Computed values

## interstitial B near the interface of amorphous Al2O3 on amorphous InGa3Zn2O8, 1.4 Å into the amorphous InGa3Zn2O8 from interface 2, bonded to 4 O at charge +3, bonded to 1 Ga + 2 O at charge +1
r2SCAN meta-GGA results
remark: one site in one model; shallow levels aren't counted; includes a wider rearrangement of the stack; its depth differs with its charge
stable charge across the gap of amorphous InGa3Zn2O8: 3 e